Computed values

1. Ba3NiO4 (R-3c), -0.5% isotropic strain within the (0001) plane: HLE16 maximum local spin moment 1.237 μ_B